Computed values

formula; case; functional; remark; Al–Se bond length for Al in 4-fold coordination [Å]; Al–Te bond length for Al in 4-fold coordination [Å]; In–Se bond length for In in 6-fold coordination [Å]; In–Te bond length for In in 6-fold coordination [Å]
one-layer AlInSe2Te sheet isostructural with α-In2Se3, atomic layers Se-Al-Te-In-Se counted from the bottom; initialized polar with the tetrahedrally coordinated metal underneath the octahedrally coordinated one, then relaxed; r2SCAN+rVV10; "not checked against measurements; another form is lower than the polar one"; 2.52; 2.52; 2.66; 3.01